| formula | symmetry | system | theory | remark | ΔE_sub [eV] |
|---|---|---|---|---|---|
| Zn2TiO4 | P4_322 | phosphorus replacing oxygen (P_O) (next to 1 Ti and 3 Zn), 1 in 16 | MACE-MPA-0 (machine-learned potential) | - | 5.17 |
| MgO | Fm-3m | silver replacing magnesium (Ag_Mg), 1 in 16 | HSE06 | doubtful: it includes the strain energy of another functional's geometry | 7.47 |
| SrAgSi | I-4m2 | zinc replacing silver (Zn_Ag), 1 in 10 | HSE06 | - | -0.26 |
| SnGe5C2 | Cm | aluminum replacing carbon (Al_C) (next to 2 Ge and 2 Sn), 1 in 8 | PET-MAD-S 1.6 (machine-learned potential) | - | -0.05 |